With DFT (LDA), we obtain for Re substituting for Zn in chalcopyrite ZnSnP2 (I-42d) (1 in 8) a calculated HOMO-LUMO gap of 0.000 eV.
With r2SCAN+rVV10, we obtain for Fe incorporated on the Cu sublattice in stannite copper cadmium tin sulfide (sublattice concentration 1/8) a calculated HOMO-LUMO gap of 0.000 eV.
With DFT-HSE06, we obtain for P incorporated on the N sublattice (site 2 of 5) in In3Ga3N5As (P3m1, trigonal) (sublattice concentration 1/20) a calculated HOMO-LUMO gap of 0.000 eV.
Calculations on Hg incorporated on the Tl sublattice (9-fold site) in GdTl9Te6 (I4/m, tetragonal) (sublattice concentration 1/18) with DFT-PBEsol yield a calculated HOMO-LUMO gap of 0.000 eV.
Calculations on a neutral Sb vacancy in RhSbO4 (I41md) (24-atom cell) with WC yield a calculated HOMO-LUMO gap of 0.000 eV.
Calculations on Sc substituting for Sn in Cu2HgSnTe4 (I-42m) (1 in 4) with r2SCAN+D3(BJ)-ATM yield a calculated HOMO-LUMO gap of 0.000 eV.
Calculations on a neutral vacancy on the Cd sublattice (4-fold site) in Cd2OS (Pnma, orthorhombic) (32-atom simulation cell) with DD-r2SCANH yield a calculated HOMO-LUMO gap of 0.000 eV and a highest spin magnetic moment among all atomic sites of 0.156 μB.
With DFT-r2SCAN, we obtain for AlB3P4 (R3m) a calculated HOMO-LUMO gap of 0.146 eV.
Calculations on Bi incorporated on the Se sublattice (site 1 of 2) in PtSSe (C2/m, monoclinic) (sublattice concentration 1/8) with DFT-r2SCAN yield a calculated HOMO-LUMO gap of 0.000 eV.
With DFT-HSE06, we obtain for Sn incorporated on the Nb sublattice (site 1 of 2) in Ta3Nb2V2N7 (P3m1, trigonal) (12.5% Sn-doped) a calculated HOMO-LUMO gap of 0.000 eV.
With HSEsol, we obtain for a neutral vacancy on the Te sublattice (site 4 of 4) in Pb6Sn2Se3Te5 (Amm2, orthorhombic) (32-atom simulation cell) a calculated HOMO-LUMO gap of 0.000 eV.
With HISS, we obtain for Si incorporated on the P sublattice in CaSnP2O8 (C2/m, monoclinic) (sublattice concentration 1/6) a calculated HOMO-LUMO gap of 3.454 eV, a net μ_spin per cell of 1 μB and a highest spin magnetic moment among all atomic sites of 0.748 μB.
Calculations on Cl incorporated on the O sublattice in alpha-lead dioxide (Pbcn, orthorhombic) (sublattice concentration 1/16) with DFT-HSE06 yield a calculated HOMO-LUMO gap of 0.000 eV.
With vdW-DF3-opt1, we obtain for I incorporated on the S sublattice (site 1 of 6) in CdZn7S6Se2 (Cm, monoclinic) (sublattice concentration 1/12) a calculated HOMO-LUMO gap of 0.000 eV.
With DFT-HSE06, we obtain for Ge incorporated on the As sublattice (site 4 of 7) in In6GaAs7 (R3m, rhombohedral) (14.3% Ge-doped) a calculated HOMO-LUMO gap of 0.000 eV.
With DFT-HSE06, we obtain for a neutral Ge vacancy (next to 2 Ge and 2 Si) in Si3Ge2Sn (P1) (48-atom cell) a calculated HOMO-LUMO gap of 0.000 eV.
With RS-DDH, we obtain for Cl substituting for Se (site 1 of 6) in Cs2ZnP2Se6 (P-1) (1 in 24) a calculated HOMO-LUMO gap of 1.545 eV, a net μ_spin per cell of 1 μB and a highest spin magnetic moment among all atomic sites of 0.199 μB.
With DFT-HSE06, we obtain for CuBi3O6 (P2/m) a calculated HOMO-LUMO gap of 1.488 eV.
With DFT (LDA), we obtain for a neutral Se antisite on the Pt site (site 1 of 3) in PtSe (P4_2/m, tetragonal) (32-atom simulation cell) a calculated HOMO-LUMO gap of 0.000 eV.
With DFT-r2SCAN, we obtain for a neutral Li interstitial in Ga5AlPSb5 (P1) (24-atom cell) a calculated HOMO-LUMO gap of 0.000 eV.
Calculations on Si incorporated on the Ga sublattice (site 3 of 4) in In3Ga4P5As2 (R3m, rhombohedral) (sublattice concentration 1/12) with DFT (LDA) yield a calculated HOMO-LUMO gap of 0.000 eV.
With TASK, we obtain for Sb substituting for Se (site 6 of 8) in a sheet of HfPt4S2Se8 (1 in 16) a calculated HOMO-LUMO gap of 0.000 eV.
Calculations on Fe incorporated on the Ge sublattice in Cu2CdGeSe2Te2 (C2, monoclinic) (sublattice concentration 1/4) with r2SCAN+rVV10 yield a calculated HOMO-LUMO gap of 0.000 eV.
Calculations on a neutral Ga antisite on the P site (site 3 of 3) in Ga8P6AsSb (Amm2, orthorhombic) (32-atom simulation cell) with DFT-r2SCAN yield a calculated HOMO-LUMO gap of 0.000 eV.